Calculated properties

Calculations on Ta3W4Mo in R3 with r²SCAN+rVV10 yield an electronic DOS in a window of about ±0.4 eV centered on the Fermi energy of 0.706 states/eV per atom.
With DFT-PBEsol, we obtain for Ag3Cu2Al5 in Cm an electronic DOS in a window of about ±0.4 eV centered on the Fermi energy of 0.269 states/eV per atom.
With DFT-PBEsol, we obtain for Co2NiPtCu6 in Pm an electronic DOS in a window of about ±0.4 eV centered on the Fermi energy of 0.752 states/eV per atom, a spin polarization around the Fermi energy of -39.73 %, a polycrystalline shear modulus in the Voigt-Reuss-Hill approximation of 77.50 GPa, a Young's modulus (Voigt–Reuss–Hill average) of 205.6 GPa, a highest Γ-point phonon frequency of the simulation cell of 289.6 cm^-1 and a largest atomic spin magnetic moment of 1.613 μ_B.
Calculations on neutral Mg on the Sb site (MgSb) (8-fold site) in MgLaSb2 in P4/nmm (32 atoms per supercell) with DFT-HSE06 yield an electronic DOS in a window of about ±0.4 eV centered on the Fermi energy of 0.421 states/eV per atom.
Calculations on P replacing Si (PSi) in Sc2SiTe in R-3m (site fraction 1/7) with DFT-PBEsol yield an electronic DOS in a window of about ±0.4 eV centered on the Fermi energy of 0.262 states/eV per atom.
With DFT-PBEsol, we obtain for Cd substituting for Bi in USbBi in P4/nmm (1 in 8) an electronic DOS in a window of about ±0.4 eV centered on the Fermi energy of 2.249 states/eV per atom, a total spin magnetic moment of the cell of 0.002 μ_B and a largest atomic spin magnetic moment of 1.973 μ_B.
Calculations on Li substituting for Si in YSi2 in P6/mmm (12.5% Li) with DFT-PBEsol yield an electronic DOS in a window of about ±0.4 eV centered on the Fermi energy of 0.360 states/eV per atom.
With DFT-HSE06, we obtain for a neutral Co-site vacancy (VCo) in CoGa4Al in I4/mcm (24 atoms per supercell) an electronic DOS in a window of about ±0.4 eV centered on the Fermi energy of 0.290 states/eV per atom.
Calculations on Ta replacing Cu (TaCu) in distrontium cuprate (Sr2CuO3) in Immm (site fraction 1/5) with TM yield an electronic DOS in a window of about ±0.4 eV centered on the Fermi energy of 0.164 states/eV per atom.
Calculations on Mg10NiRh7Bi2 in I4/mmm (long dopant–dopant distance) with DFT-PBEsol yield an electronic DOS in a window of about ±0.4 eV centered on the Fermi energy of 0.530 states/eV per atom.
With DFT-PBEsol, we obtain for Ru2P3N in Pm an electronic DOS in a window of about ±0.4 eV centered on the Fermi energy of 0.192 states/eV per atom and a mixing enthalpy with respect to Pnnm RuN2 and Pnnm RuP2 of 149.7 meV/atom.
With DFT (LDA), we obtain for a neutral Pd-site vacancy (VPd) in Mg5PdZn2 in Fmmm (32 atoms per supercell) an electronic DOS in a window of about ±0.4 eV centered on the Fermi energy of 0.315 states/eV per atom.
With DFT-HSE06, we obtain for WMo8Pt3 in P2/m an electronic DOS in a window of about ±0.4 eV centered on the Fermi energy of 0.655 states/eV per atom.
With DFT-r2SCAN, we obtain for ScW2Fe9 in R-3m an electronic DOS in a window of about ±0.4 eV centered on the Fermi energy of 0.645 states/eV per atom, a spin polarization around the Fermi energy of 6.33 % and a largest atomic spin magnetic moment of 2.639 μ_B.
Calculations on W replacing Ta (WTa) (site 1 of 2) in Ta2MoAlN2 in P2_1/m (site fraction 1/8) with HISS yield an electronic DOS in a window of about ±0.4 eV centered on the Fermi energy of 0.260 states/eV per atom.
Calculations on Se replacing Te (SeTe) (site 1 of 3) in ordered Sc2S0.5Te2.5 in P-1 (site fraction 1/15) with DFT-PBEsol yield an electronic DOS in a window of about ±0.4 eV centered on the Fermi energy of 0.310 states/eV per atom.
With DFT-PBEsol, we obtain for Ga replacing Sn (GaSn) (site 1 of 4) in ordered Sn0.5Ge0.5 in R3m (site fraction 1/16) an electronic DOS in a window of about ±0.4 eV centered on the Fermi energy of 0.142 states/eV per atom.
With DFT-HSE06, we obtain for Ag3Al5 in P1 an electronic DOS in a window of about ±0.4 eV centered on the Fermi energy of 0.239 states/eV per atom.
With DFT-r2SCAN, we obtain for Mn replacing Cu (MnCu) (site 1 of 4) in PdAu2Cu4Sn5 in P3m1 (site fraction 1/12) an electronic DOS in a window of about ±0.4 eV centered on the Fermi energy of 0.400 states/eV per atom, a spin polarization around the Fermi energy of -2.24 % and a largest atomic spin magnetic moment of 3.604 μ_B.
With DFT (LDA), we obtain for Sr2Au in I4/mcm an electronic DOS in a window of about ±0.4 eV centered on the Fermi energy of 0.775 states/eV per atom.
With DFT-PBEsol, we obtain for Ru5Rh3Pt2 in P3m1 an electronic DOS in a window of about ±0.4 eV centered on the Fermi energy of 1.151 states/eV per atom, a polycrystalline shear modulus in the Voigt-Reuss-Hill approximation of 130.2 GPa, a Young's modulus (Voigt–Reuss–Hill average) of 343.1 GPa, a second-order elastic constant C11 of 538.8 GPa, a second-order elastic constant C12 of 203.3 GPa and a second-order elastic constant C13 of 200.7 GPa.
Calculations on K replacing Ce (KCe) in CeMnNi4 in F-43m (site fraction 1/4) with DFT-r2SCAN yield an electronic DOS in a window of about ±0.4 eV centered on the Fermi energy of 0.811 states/eV per atom, a spin polarization around the Fermi energy of -49.00 %, a total spin magnetic moment of the cell of 21.75 μ_B and a largest atomic spin magnetic moment of 4.106 μ_B.
With vdW-DF2, we obtain for Zn replacing Pd (Zn_Pd) (10-fold site) in Hf2VPd2Ni2As4 in Pm (site fraction 1/6) an electronic DOS in a window of about ±0.4 eV centered on the Fermi energy of 0.458 states/eV per atom, a spin polarization around the Fermi energy of 24.22 %, a total spin magnetic moment of the cell of 4.59 μ_B and a largest atomic spin magnetic moment of 1.469 μ_B.
Calculations on Ni replacing Fe (NiFe) in MnFeCo2 in P4/mmm (25% Ni doping) with MGGAC yield an electronic DOS in a window of about ±0.4 eV centered on the Fermi energy of 0.500 states/eV per atom, a spin polarization around the Fermi energy of -22.22 %, a total spin magnetic moment of the cell of 35.88 μ_B and a largest atomic spin magnetic moment of 3.371 μ_B.